| Formula | Space group | Case | Functional | Remark | Result |
|---|---|---|---|---|---|
| C2CrNb | P-6m2 | (11-20) slab, 5.8 Å thin film | PBE | doubtful | work function 3.8 eV |
| CdTe2Zn | P3m1 | - | PBE | - | lattice constant a 4.496 Å; lattice constant c 7.435 Å |
| N3NbTiZr | Imm2 | (010) slab, 4.4 Å thin film | PBE | - | work function 2.8 eV |
| HfO12Pb4Sn2Zr | Amm2 | - | PBE | doubtful: the cell and its end members may not have kept one structure | energy of mixing from Pb2ZrSnO6 and Pb2HfSnO6 in the Pmm2 structure 0.116 meV/atom |
| SnGe3 | P-4m2 | - | PET-OMAD-S (machine-learned potential) | - | elastic Debye temperature 257.5 K |
| FeInLi2O4 | F222 | Co substituting for Fe, 1 of 4 replaced | PBE | - | largest spin moment on one atom 3.822 μB |
| C2NbTa | R-3m | (010) slab, 6.3 Å thin film | PBEsol | - | work function 4.2 eV |
| GaAl3PSb2As | Pm | - | PBEsol | - | volume 25 Å³/atom |
| HgSe4SiZn | I-4 | Bi substituting for Si, 1 of 5 replaced | AM05 | - | net spin moment of the cell 1 μB; largest spin moment on one atom 0.123 μB |
| AlN2Sc | P4/mmm | - | PW91 | - | theoretical band gap 0.8 eV |
| aluminium nitride | - | (10-10) slab, 8.1 Å thin film | PET-OMAD-S (machine-learned potential) | - | surface energy 2.2 J/m2 |
| GaIn2Sb3 | P3m1 | (11-20) slab, 9.0 Å thin film | r2SCAN | - | ionization energy 4.8 eV |
| potassium germanium fluoride | P-3m1 | (10-10) slab, 4.9 Å thin film | PBEsol | - | mean distance to the nearest neighbour 2.013 Å; distance between the film's outermost nuclei 2.921 Å; shortest distance between two atoms 1.804 Å |
| AlN3Sc2 | Immm | (001) slab, 4.6 Å thin film | PBE | - | work function 3.2 eV |
| GeSi3 | Fmm2 | (100) surface, 9.7 Å film, hydrogen-capped | PET-OMAD-S (machine-learned potential) | - | surface energy relative to the bulk and H2 molecules 0.203 J/m² |
| α-HgNa | - | Cd substituting for Na (14-fold site), with 25% cadmium | r2SCAN | - | density of states within about 0.4 eV of the Fermi level 0.380 states/eV per atom |
| Al4PdZn | R-3m | (11-20) slab, 4.2 Å thin film | r2SCAN | - | work function 4.5 eV |
| AsCuNa | P6_3/mmc | neutral vacancy on the Na sublattice, 24 atoms per supercell, pure elements as reference | PBE | - | formation energy 2.1 eV |
| AsNbPTa | Imm2 | (100) slab, 10.2 Å thin film | SevenNet-l3i5 (machine-learned potential) | - | surface energy 2.2 J/m2 |
| chromic anhydride | Ama2 | neutral vacancy on the O sublattice (site 2 of 3), supercell size: 32 atoms | LDA | - | net spin moment of the cell 2 μB; largest spin moment on one atom 1.040 μB |
| L12 MnPt3 | - | (111) slab, 8.9 Å thin film | PBEsol | - | spin polarisation near the Fermi level 4.82 %; largest spin moment on one atom 3.917 μB |
| NiAs-type CrSb | P63/mmc | (10-10) surface, 7.0 Å film | LDA | doubtful: a reported test of magnetic order or of stability may not show what is said of it | net magnetic moment 1.5 μB/atom |
| Ba2LaNbO6 | C2/m | (010) slab, 12.1 Å thin film | PBEsol | - | mean distance to the nearest neighbour 2.151 Å; distance between the film's outermost nuclei 11.30 Å; shortest distance between two atoms 1.837 Å |
| hafnium zirconate | I4_1/a | (110) slab, 5.4 Å thin film | vdW-DF-C09 | - | ionization energy 5.3 eV |
| Al5As3PSb | Cm | - | PBEsol | doubtful | mean electron effective mass 0.33 m_e |
| Al4CuPt | I422 | - | PET-OMAD-S (machine-learned potential) | - | volume 15 Å³/atom |
| Ge2Si4W3 | C2/m | - | rev-vdW-DF2 | - | density of states within about 0.4 eV of the Fermi level 0.175 states/eV per atom |
| In4Ga4As4Bi3Sb | R3m | - | LDA | - | energy of mixing from InGaAsBi and InGaAsSb in the R3m structure 0.916 meV/atom |
| 3C-carborundum | F-43m | (110) slab, film thickness: 13.9 Å, termination: H | PBE | - | electron affinity 3.4 eV |
| Mo4S5Se2Te | Pm | - | GFN1-xTB (tight binding) | doubtful: it relaxed to a cell whose proportions differ from the given one's by over 8% | theoretical band gap 0.8 eV |
| hafnium(III) nitride | P6_3/mmc | (10-10) slab, 10.8 Å thin film | PBEsol | - | mean distance to the nearest neighbour 2.206 Å; distance between the film's outermost nuclei 9.485 Å; shortest distance between two atoms 2.162 Å |
| Al2CuNi | P4/mmm | - | PBE | - | lowest optical phonon at the zone centre (negative if imaginary) 144.0 cm⁻¹ |